Computed values

| formula | symmetry | system | theory | remark | net magnetic moment [μB/atom] | lab value |
|---|---|---|---|---|---|---|
| Fe₂Co₅Ni | I4/mmm, No. 139 | - | DFT (r2SCAN) | - | 1.88 | - |
| Fe₄CoRh | F4̄3m, No. 216 | - | hybrid DFT (HSE06) | - | 2.44 | - |
| Nb₂CoAl₄ | Cm, No. 8 | - | DFT (LDA) | - | 0.05 | - |
| Mn2RuZnC | P4/mmm | - | SCAN | not the ground state | 1.30 | - |
| Mn2Co3Zn | P-3m1 | - | PBEsol+SOC | - | 1.20 | - |
| VPd5 | Cmmm | -2.4% biaxial strain in the (100) plane | PBEsol+SOC | - | 0.12 | - |
| Mn2Sn | P-62m | spins ferromagnetic | vdW-DF-cx | - | 2.06 | Mn2Sn (P63/mmc): saturation moment per atom = 0.9 μB |
| Fe3Mn2Pt4Au3 | P2/m | - | DFT-PBEsol | - | 0.94 | - |
| NiMoF₆ | R3̄, No. 148 | [0001] axis strained uniaxially by -1.2% | LDA+U | - | 0.00 | - |
| Na₂ScTiO₄ | P2/m, No. 10 | - | optB88-vdW | - | 0.12 | - |
| Mn₆SiC₂F₆ | P3̄1m, No. 162 | - | DFT (LDA) | - | 1.44 | - |
| Sr2NiO3F | P4/nmm | - | DFT-PBEsol | - | 0.14 | - |
| Zn₂CrSe₄ | P4̄2m, No. 111 | - | r2SCAN+rVV10 | - | 0.29 | - |
| WCu₂Co | R3̄m, No. 166 | - | DFT (r2SCAN) | - | 0.44 | - |
| VPtS₃Se | P3m1, No. 156 | alternating spin-up and spin-down (101̄0) planes | HSE06+D3(BJ) | - | 0.03 | - |
| MnSe (manganese selenide) | R3̄m, No. 166 | - | DFT-PBEsol | - | 0.00 | - |